Simulation summary

At the DFT (PBEsol) level, Pd4CuAgSn2 (space group P4/nmm) (remark: doubtful) shows an extinction coefficient at 589 nm of 2.518.
According to DFT (r2SCAN), GaFe6Ge (space group P-6m2) (-3% biaxial strain parallel to (0001)) (remark: doubtful: two programs disagree under PBEsol) has an extinction coefficient at 589 nm of 3.693 and an extinction coefficient at 193 nm of 1.758.
According to DFT (PBEsol), AgSnTlS3 (space group Cmcm) (+1.6% biaxial strain in the (001) plane) (remark: doubtful) has an extinction coefficient at 589 nm of 1.553.
According to DFT (PBEsol), Bi2RuKO6 (space group R3) (remark: doubtful) has an extinction coefficient at 589 nm of 0.904.
According to hybrid DFT (HSE06), InGa3AsSb3 (space group Amm2) (remark: doubtful) has an extinction coefficient at 589 nm of 1.026.
According to TM, ordered Cd0.75Hg0.25S0.75Se0.25 (space group P4/mmm) (remark: doubtful) has an extinction coefficient at 589 nm of 0.288.
According to GW (G0W0 from HSE06), Ag4C4N4Te3S (space group Pm) (+1.5% biaxial strain in the (001) plane) (remark: doubtful) has an extinction coefficient at 589 nm of 0.000.
At the DFT (PBEsol) level, Hf6Ga2Ge (space group P4/mmm) (remark: doubtful: two programs disagree under PBEsol) shows an extinction coefficient at 589 nm of 3.351.